Simulation summary

At the r2SCAN level, Li2Ba2CeO5 in C2/m shows an incompressibility of 81 GPa.